First-principles data

Calculations on LaPb2RbCl8 in Pmmm with r2SCAN+rVV10 yield a mean Bader basin volume (Rb) of 24.8 Å³, a mean Bader basin volume (Pb) of 24.1 Å³, a mean Bader basin volume (La) of 20.7 Å³ and a mean Bader basin volume (Cl) of 30.5 Å³.
With DFT-r2SCAN, we obtain for Rh3Y2Si in R-3m a colour CIELAB (L*) of 81, a colour CIELAB (a*) of 0.00, a colour CIELAB (b*) of 1 and a colour CIELAB (C*) of 1.
With r2SCAN+rVV10, we obtain for ordered Hg0.5Cd0.5Cl in R-3m a hole mass (in the ab plane) of 0.56 m_e.
Calculations on Ir5Hf4Y in P4/mmm with DFT-r2SCAN yield a permittivity at 633 nm (ε1) of -1.7 and a permittivity at 633 nm (ε2) of 10.
Calculations on VRh3Pt2 in Cmmm with DFT-r2SCAN yield a permittivity at 633 nm (ε1) of -25 and a permittivity at 633 nm (ε2) of 38.
Calculations on Rh3La3Si2 in Pnma with DFT-r2SCAN yield a formation energy of -0.99 eV/atom.
Calculations on Sr4AgZn in P4/mmm with DFT-r2SCAN yield an elastic constant (C11) of 37.9 GPa, an elastic constant (C12) of 10.9 GPa, an elastic constant (C13) of 9.6 GPa, an elastic constant (C33) of 29.3 GPa, an elastic constant (C44) of 10.2 GPa and an elastic constant (C66) of 8.3 GPa.
With DFT-r2SCAN, we obtain for Zn2Cu4Mg in I4/mmm a states at the Fermi level of 0.31 per eV per atom.
Calculations on RuSc2C2 in P4/mbm with DFT-r2SCAN yield a bulk modulus of 212 GPa.
With DFT-r2SCAN, we obtain for CuHf4Ge in I422 a shear modulus of 47.0 GPa, a Young's modulus of 126 GPa, a Poisson ratio of 0.34, a density of 12.4 g/cm³, a hydrostatic bulk modulus of 132 GPa and a universal anisotropy index of 0.67.
With r2SCAN+rVV10, we obtain for TaYS4 in C2/c an electron effective mass of 1.00 m_e.
Calculations on Fr2NaMoI6 in Fm-3m with r2SCAN+U+rVV10 yield a mean Bader charge (Fr) of 0.85 e, a mean Bader charge (Na) of 0.87 e, a mean Bader charge (Mo) of 1.29 e and a mean Bader charge (I) of -0.64 e.
Calculations on TlFe3(SO4)2(OH)6 in R-3m with r2SCAN+U yield an electrons per atom (filled shells, H 1s) of 0.3, a band centre from the valence band top (filled shells, H 1s) of -6.46 eV, an electrons per atom (filled shells, S 3p) of 1.2, a band centre from the valence band top (filled shells, S 3p) of -7.04 eV, an electrons per atom (filled shells, O 2p) of 5.0 and a band centre from the valence band top (filled shells, O 2p) of -3.78 eV.
With r2SCAN+rVV10 shifted to the HSE06 gap, we obtain for C16H12BF4FeNO2 in P-1 a refractive index at 589 nm (at 41° from b) of 1.76, a refractive index at 589 nm (at 43° from a) of 1.84 and a refractive index at 589 nm (at 48° from a) of 1.92.
Calculations on Sn3Lu5O in I4/mcm with DFT-r2SCAN yield a mean Bader basin volume (Lu) of 17.2 Å³, a mean Bader basin volume (Sn) of 38.3 Å³ and a mean Bader basin volume (O) of 13.3 Å³.
Calculations on ZnAuYCa in P4mm with DFT-r2SCAN yield a field gradient Vzz (Zn) of 1.65 ×10²¹ V/m², a field gradient's asymmetry (Zn) of 0.00, a quadrupole coupling size (Zn) of 4.87 MHz and a highest NQR line (Zn) of 1.46 MHz.
With DFT-r2SCAN, we obtain for NiMg4Sr in Pmma an interband ε2 (3 eV) of 5.9 and an interband ε2 (5 eV) of 2.0.
With DFT-r2SCAN, we obtain for Cu2MgThSi2 in P-3m1 a states at Fermi level with spin-orbit coupling of 0.19 per eV per atom.
Calculations on PdIr2Hf in P4/mmm with DFT-r2SCAN yield a colour CIELAB (L*) of 74, a colour CIELAB (a*) of 4, a colour CIELAB (b*) of -6 and a colour CIELAB (C*) of 8.
With r2SCAN shifted to the HSE06 gap, we obtain for Sr3Ca2Si2N6 in C2/c a refractive index at 589 nm (perpendicular to the ab plane) of 2.20, a refractive index at 589 nm (along b) of 2.26 and a refractive index at 589 nm (along a) of 2.26.
Calculations on Ir2MgPa2 in P4/mbm with DFT-r2SCAN yield a wavelength (dip in reflectance) of 400 nm and a reflectance (dip in reflectance) of 48 %.
With DFT-r2SCAN, we obtain for Hf2CAs in P63/mmc a permittivity at 633 nm (ε1) of 8.2 and a permittivity at 633 nm (ε2) of 14.
Calculations on Zn5Rh2Y4 in P2/m with DFT-r2SCAN yield an absorption of a small sphere in water (400 to 700 nm) of 23 μm²/μm³ and an absorption of a small sphere in water (700 to 1350 nm) of 5.0 μm²/μm³.
With r2SCAN+rVV10, we obtain for Bi5Sr8Te in I-4 an electrons per atom (filled shells, Bi 6s) of 1.8, a band centre from the Fermi level (filled shells, Bi 6s) of -9.65 eV, an electrons per atom (filled shells, Bi 6p) of 4.8, a band centre from the Fermi level (filled shells, Bi 6p) of -1.02 eV, an electrons per atom (filled shells, Te 5s) of 1.9 and a band centre from the Fermi level (filled shells, Te 5s) of -10.89 eV.
With r2SCAN+U, we obtain for V2MnSbO8 in Cmmm a shear modulus of 96.8 GPa, a Young's modulus of 255 GPa, a Poisson ratio of 0.32, a density of 5.45 g/cm³, a hydrostatic bulk modulus of 231 GPa and a universal anisotropy index of 2.2.
With r2SCAN+rVV10, we obtain for C12H16N4NiO4S in C2/c an elastic constant (C44) of 8.9 GPa, an elastic constant (C55) of 9.8 GPa, an elastic constant (C66) of 2.3 GPa, an elastic constant (C15) of -3.4 GPa, an elastic constant (C25) of -8.7 GPa and an elastic constant (C35) of -4.8 GPa.
With r2SCAN shifted to the HSE06 gap, we obtain for NdCsF4 in P4/mmm a refractive index at 589 nm (across c) of 1.54 and a refractive index at 589 nm (along c) of 1.52.
With DFT-r2SCAN, we obtain for CuRhCaSi2 in I-4m2 a plasma frequency of 5.00 eV, a rms Fermi velocity of 5.66 ×10⁵ m/s, a resistivity times mean free path of 12.1 ×10⁻¹⁶ Ω m², a lowest plasma frequency of 4.95 eV, a highest plasma frequency of 5.10 eV and a resistivity times mean free path along best axis of 12.0 ×10⁻¹⁶ Ω m².
Calculations on ZrPt7 in I4/mmm with DFT-r2SCAN yield an interband ε2 (0.5 eV) of 93, an interband ε2 (0.75 eV) of 84, an interband ε2 (1 eV) of 57, an interband ε2 (1.25 eV) of 49, an interband ε2 (1.5 eV) of 42 and an interband ε2 (2 eV) of 28.
With DFT-r2SCAN, we obtain for Nb3Ti2Ge3 in Cmcm an electrons per atom (filled shells, Ti 3d) of 3.0, a band centre from the Fermi level (filled shells, Ti 3d) of -1.74 eV, an electrons per atom (filled shells, Nb 4d) of 4.3, a band centre from the Fermi level (filled shells, Nb 4d) of -2.17 eV, an electrons per atom (filled shells, Ge 4s) of 1.3 and a band centre from the Fermi level (filled shells, Ge 4s) of -9.35 eV.
Calculations on Mn2SrB6 in Immm with DFT-r2SCAN yield a volume of 9.6 Å³/atom.
With DFT-r2SCAN, we obtain for VTi5C6 in C2/m an elastic constant (C46) of 6.1 GPa.